Calculated properties

an optimally tuned hybrid with spin-orbit coupling run on CsMgH3 (Pm-3m, #221) finished: calculated band gap = 3.93 eV